Computed values

| compound | space group | system | theory | remark | result | lab value |
|---|---|---|---|---|---|---|
| trigonal Y₃AgAl₃Ge₂ | P31m | - | HSE06 | - | DOS near EF (about ±0.4 eV) 0.332 states/eV per atom | - |
| monoclinic ZnSb₂ | P2₁/c | - | BEEF-vdW | doubtful: it includes the strain energy of another functional's geometry | formation energy per atom -0.03 eV per atom | - |
| Y3Sc2InN6 | C2/m | (100) surface, 15.0 Å film | HSE06 | - | theoretical VBM–CBM gap 1.22 eV | - |
| NbMoSe₄ | - | neutral Nb vacancy in a sheet, cell size N_atoms = 36 | r²SCAN | - | vertical height h between the lowest and highest atoms 3.462 Å; average outward displacement of the defect's nearest neighbors -0.256 Å; maximum host-atom displacement 0.488 Å | - |
| hexagonal ZrZn₃ | P6₃/mmc | neutral Zn antisite on the Zr site, Zn-rich environment, 24 atoms per supercell | HSE06 | doubtful: it includes the strain energy of another functional's geometry | ΔEf 0.88 eV | - |
| Mg2Ir2Ga | P4/mbm | neutral Mg vacancy, 40-atom cell | r²SCAN | - | DOS near EF (about ±0.4 eV) 0.216 states/eV per atom | - |
| trigonal GaTeSiAs | P3m1 | isolated sheet, thickness 1 layer | vdW-DF-C09 | doubtful | electron affinity 4.13 eV | - |
| rhombohedral Rh₄Cu | R3̄m | (101̄1) surface plane, d_slab = 4.6 Å | r²SCAN | - | DOS near EF (about ±0.2 eV) 1.508 states/eV per atom | - |
| orthorhombic BaInP | Pnma | - | optB88-vdW | doubtful: it includes the strain energy of another functional's geometry | formation energy per atom -0.90 eV per atom | - |
| monoclinic K₂HOBr | P2₁/m | (010) surface plane, d_slab = 8.4 Å | r²SCAN | - | surface energy 0.28 J/m² | - |
| orthorhombic Sc₂HfS₄ | Cmmm | - | v2-sregTM | - | DOS near EF (about ±0.4 eV) 0.430 states/eV per atom | - |
| tetragonal MnFe₂Pt | I4/mmm | (100) surface plane, d_slab = 5.4 Å | HSE12s | not the ground state; doubtful: it includes the strain energy of another functional's geometry | surface energy 1.39 J/m² | - |
| TeSe₂ | - | neutral Se vacancy in a sheet, cell size N_atoms = 36 | SG4 | doubtful: the cells may differ in a second way, such as a distortion that only some of them made, so their differences needn't come from the stated change | ionization potential 5.22 eV | - |
| monoclinic Zn₂WO₄ | C2/c | (001) surface plane, d_slab = 4.3 Å | r²SCAN | doubtful: the cells may differ in a second way, such as a distortion that only some of them made, so their differences needn't come from the stated change | surface energy 0.92 J/m² | - |
| monoclinic Hf₂NbVN₄ | Cm | (010) surface plane, d_slab = 6.2 Å | rMS-RPBEl | - | work function 3.23 eV | - |
| hexagonal Ca₅ZnPb₃ | P6₃/mcm | - | r²SCAN | - | DOS near EF (about ±0.4 eV) 0.547 states/eV per atom | - |
| rhombohedral Ga₇As₅Sb₂ | R3m | Zn replacing Ga (site 6 of 7), Zn doping level: 14.3% | optPBE-vdW | - | theoretical E_LUMO − E_HOMO 0.000 eV | - |
| tetragonal Ti₄Ru₅Al | P4/mmm | - | OFR2 | - | DOS near EF (about ±0.4 eV) 0.298 states/eV per atom | - |
| NbRh8 | I4/mmm | (100) surface, 8.1 Å film | HSE06 | - | theoretical VBM–CBM gap 0.00 eV | - |
| Mg2Rh | P-62m | Ag substituting for Mg (12-fold site), 1 in 18 | LDA | - | DOS near EF (about ±0.4 eV) 0.373 states/eV per atom | - |
| monoclinic Ge₂OF₄ | Cc | neutral H in an interstitial position, cell size N_atoms = 28 | r²SCAN | - | theoretical max. energy gap near EF 1.616 eV; theoretical E_LUMO − E_HOMO 1.531 eV | - |
| tetragonal triiron aluminide (Fe₃Al) | P4/mmm | Ni replacing Fe (next to 2 Al and 12 Fe), on 1 of 24 sublattice sites | r²SCAN | - | DOS near EF (about ±0.4 eV) 0.540 states/eV per atom; spin polarization P close to the Fermi level -36.91 %; total magnetization of the cell 58.21 μ_B; largest atomic spin magnetic moment 2.775 μ_B | - |
| cubic PdAl | P2₁3 | Nb replacing Al, on 1 of 16 sublattice sites | optB88-vdW | doubtful: it includes the strain energy of another functional's geometry | ΔE_sub 1.63 eV | - |
| monoclinic TaMo₃Se₈ | Pm | Bi replacing Mo (site 3 of 3), on 1 of 6 sublattice sites | PET-OMat-S (machine-learned potential) | doubtful: it includes the strain energy of another functional's geometry | ΔE_sub 3.77 eV | - |
| orthorhombic AuAl | Pnma | (010) surface plane, d_slab = 8.8 Å | r²SCAN | - | work function 4.27 eV | - |
| orthorhombic TaRhGe | Pnma | (010) surface plane, d_slab = 7.7 Å | PBEsol | - | DOS near EF (about ±0.2 eV) 0.831 states/eV per atom | - |
| orthorhombic Ni₅B₃ | Fmmm | Au replacing Ni (4-fold site), on 1 of 20 sublattice sites | BEEF-vdW | doubtful: it includes the strain energy of another functional's geometry | ΔE_sub 2.83 eV | - |
| monoclinic SnGeIn₄Te₈ | C2/m | isolated sheet, 2-layer slab | HISS | doubtful: this k-mesh is coarse for a metal | ionization potential 5.43 eV | - |
| monoclinic Si₃CN₄ | Pm | - | HSE06 | - | mass per unit volume 3.002 g/cm^3; ⟨dNN⟩ 1.629 Å; unit-cell parameter a 4.547 Å; b-axis length 2.765 Å; c-axis lattice parameter 6.702 Å; β angle of the conventional unit cell 91.12 degrees | - |
| Ca2SnO4 | Pbam | Te substituting for Sn, 1 in 8 | HSE06 | - | theoretical max. energy gap near EF 2.563 eV; theoretical E_LUMO − E_HOMO 2.563 eV | undoped Ca2SnO4 (Pbam): band gap = 5.05 eV |
| MgLa12Al3 | P4/mmm | neutral Al vacancy (site 1 of 2), 32-atom cell | r²SCAN | - | average outward displacement of the defect's nearest neighbors 0.041 Å; maximum host-atom displacement 0.082 Å | - |
| SrMoO4 | Cmcm | (100) surface, 7.6 Å film | HSE06 | - | ⟨dNN⟩ 1.876 Å; geometric slab thickness excluding atomic radii 6.417 Å; min. internuclear distance 1.724 Å | - |